We ran r2SCAN+rVV10 on barium and tungsten co-doped HfO₂, antipolar orthorhombic phase (Pbca), at 6.25% and 6.25% of cation sites, respectively (0 GPa, Hf₂₈Ba₂W₂O₆₄ quasirandom supercell, single configuration) (remark: not checked against measurements) and found that its shortest lattice parameter of the pseudocubic cell is 5.048 Å, its second-longest pseudocubic lattice parameter is 5.099 Å and its longest pseudocubic lattice parameter is 5.243 Å.
When C2H5 adsorbed on Mo(110) precovered with 1.1 PhMe per nm² (1.75 nm² cell) is calculated with rev-vdW-DF2 (remark: this method missed its lab check on clean surfaces; the clean surface's cell may differ in width), the change in E_ads with respect to the pristine surface (positive = less strongly bound) is 0.10 eV.
We ran HSE06 ΔSCF on r2SCAN+rVV10 geometries on a surface O atom (bonded to H and Hf, and to Mo of the adsorbate; accepting an H bond from O; 0.1 Å above the adsorbate-free surface's top heavy atom) beside intact adsorbed Mo(NtBu)2(NMe2)2 on hydroxylated (1̄11) surface of monoclinic HfO₂ with 2.3 terminal and 2.3 bridging OH groups per nm² (adsorbate coverage of 0.57 per nm²) (remark: its lab check passed, but had no case like this) and found that its binding energy Eb of the oxygen 1s level with respect to the vacuum level of the surface without adsorbates (calibrated to one measured line) is 536.33 eV and its oxygen 1s core-electron binding energy shift (ΔCEBE) from the same level in the substrate is 1.14 eV.
When the Sn(Ga)–O(As) complex in ZB gallium monoarsenide (charge 0, atom: Sn with 3 As at 2.67 Å and 1 O at 2.99 Å, part of the defect) is calculated with r2SCAN meta-GGA, the QTAIM atomic charge of Sn in the ground state is 0.59 e.
We ran DD-PBE0 on HSE06 geometries on the Hf(Ga)–Ca(Ga) complex in beta-gallium sesquioxide (charge +1, spin 1/2, on the Ga site with 6 O at a mean 2.00 Å and the Ga site with 6 O at a mean 2.00 Å, about C1 symmetry, nucleus: Ga with 6 O at 1.94 to 2.08 Å, 4.35 Å from the atom with the most spin) and found that its CQ(⁶⁹Ga) is 12.1 MHz and its net unpaired spin inside the atomic Voronoi polyhedron is 0.000 electrons.
When (213̄1) twin in hcp Ru doped with Pd at the boundary (one impurity atom per 0.93 nm²) is calculated with r2SCAN meta-GGA (remark: this method missed its lab check), the solute binding energy at the most stable site relative to a substitutional site in bulk Ru, negative if bound is -0.54 eV.
When the V(Hf)–Ti(Hf) complex in zircon-type hafnium(IV) silicate (charge -2, atom: O with 1 O at 1.49 Å and 1 Si at 1.70 Å, 1.8 Å from the defect) is calculated with r2SCAN ΔSCF (remark: such values missed their lab check; less sure, as charge may have moved towards the hole), the O 1s core-level shift relative to the perfect crystal is 1.29 eV and the screening contribution to the O 1s binding-energy shift with respect to the pristine crystal is -0.18 eV.
We ran optB86b-vdW on r2SCAN geometries on Sb diffusion via vacancies in Ru₂Al₃ (space group I4/mmm) (from substitutional Sb on the Ru sublattice plus an Ru vacancy, the most stable pair having Sb on an Al site) (remark: the same calculation in r2SCAN missed its lab check; an upper bound) and found that its activation energy of diffusion at a fixed vacancy concentration is 2.86 eV.
When the conversion of [Sb(OH)₆]⁻ by C₄H₆O₆ into [Sb(C₄H₄O₆)(OH)₄]⁻ plus 2 H₂O in aqueous solution (ligand, in any protonation state: L-tartrate) is calculated with ωB97M-V/SMD//B3LYP-D4 with 12 explicit outer waters plus a DLPNO-CCSD(T) correction found without them (remark: not checked against measurements, and ωB97M-V/SMD's mean absolute error on binding constants is 2.5 log units), the log10(Keq) at T = 25 °C is 8.7.
We ran r2SCAN with half a core hole on an O atom (neighbours Ga at 1.83 Å (which has 4 O), Zn at 2.12 Å (5 O), In at 2.19 Å (5 O), Zn at 2.21 Å (5 O)) in amorphous In-Ga-Zn oxide (In:Ga:Zn = 3:2:1) (defect-free, quenched sample 8, 1 eV broadening, energy scale calibrated to ZnO's measured peak) (remark: not checked against measurements; a learned potential made the glass) and found that its O K-edge σ_abs at peak 1 of 2 is 1.38 Mb and its absolute height of the 2nd of 2 peaks in the oxygen K-edge absorption spectrum is 0.57 Mb.
We ran PBE0-D3(BJ)//ωB97X-D3(BJ) on the gas-phase protolysis Rh(acac)(cod) + H2O2 → Rh(OOH)(cod) + Hacac (Hacac: acetylacetone (enol), acac: acetylacetonate, cod: 1,5-cyclooctadiene) (remark: the same calculation in ωB97M-V missed its lab check on transition metals' reaction enthalpies) and found that its heat of reaction ΔH at 298 K is 91.3 kJ mol⁻¹.
When the reaction Zr-O-H* + Sn(NMe2)4 → Zr-O-Sn(NMe2)3* + HNMe2 (next cycle's ligand exchange; following O-H* + ZrCl4 → O-ZrCl3* + HCl and then O-ZrCl3* + H2O → O-ZrCl2(OH)* + HCl and then O-ZrCl2(OH)* + H2O → O-ZrCl(OH)2* + HCl and then O-ZrCl(OH)2* + H2O → O-Zr(OH)3* + HCl; the grafted Zr is bonded to one O and one OH of the surface) on (101) face of α-cristobalite (SiO₂) bearing 4.9 single silanols (≡Si–OH) per square nanometre (1.63 nm² surface cell) is calculated with r2SCAN+rVV10 (remark: this method missed its lab check on barriers; a barrierless path may exist), the activation energy from the adsorbed state is 0.03 eV, the ETS relative to the separated reactants is -1.66 eV, the reverse activation barrier Ea,r with respect to the adsorbed products is 0.74 eV and the effective barrier with desorption included (largest climb from any state to a later one along the reaction path) is 1.20 eV.
When the reaction [Pt(CH₃N₅)(OH)(H₂O)₂]⁺ + CH₂N₅⁻ ⇌ [Pt(CH₂N₅)₂(H₂O)₂] + H₂O in water (ligand, in any protonation state: 5-aminotetrazolate) is calculated with PBE0-D3(BJ)/SMD//B3LYP-D4 with 12 explicit outer waters (remark: the same calculation in ωB97M-V/SMD missed its lab check; the method's mean absolute error on like measurements is 3.3 log units), the common logarithm of the equilibrium binding constant at 25 °C is 12.3.
When Be on Ga's site next to In on Ga's site in wurtzite GaN (space group P63mc) (charge 0, spin 1/2, about C1 symmetry, nucleus: N with 4 Ga at 1.95 to 1.96 Å, 2.98 Å from the atom with the most spin) is calculated with HSE06 hybrid DFT, the PAW-sphere p spin population of the atom is 0.033 electrons.
We ran rev-vdW-DF2 on atomic H adsorbed on Al-terminated θ-CuAl2(001) precovered with 19.2 H per nm² (1.46 nm² surface supercell) and found that its minimum adsorbate–surface H–Al distance is 1.72 Å.
When the reaction Ti(CH3)2Cp2* → Ti(CH2)(CH3)Cp2* + H* on Si/Ti-terminated Ti5Si3(0001) is calculated with harmonic transition-state theory on rev-vdW-DF2 (remark: this method missed its lab check on barriers; the program warned about an electronic state; only an estimate, as no saddle converged), the log₁₀ of the forward rate constant kf (s⁻¹) at 200 °C is 9.0, the log₁₀ of the forward rate constant kf (s⁻¹) at 300 °C is 9.7, the log₁₀ of the forward rate constant kf (s⁻¹) at 400 °C is 10.2 and the base-10 logarithm of the reactive sticking coefficient at 300 °C is 0.0.